| Compound | Theory | Remark | ΔE<sub>rxn</sub> (species adsorbed separately) [eV] |
|---|---|---|---|
| CH<sub>3</sub>N(CH)CH<sub>2</sub>* + O* -> CH<sub>3</sub>N(CH)CH* + OH* on Mo (110) | rev-vdW-DF2 | not checked against measurements | 0.75 |